First-principles data

| compound | space group | functional | result |
|---|---|---|---|
| Cr₆Ge₄Mo₃V₃ | #1 | HSE06 | density of states within about 0.4 eV of the Fermi level 0.448 states/eV per atom |
| monoclinic molybdenum ditelluride | - | r2SCAN+D3(BJ) | mean distance from Mo to its 8 nearest neighbours 2.785 Å |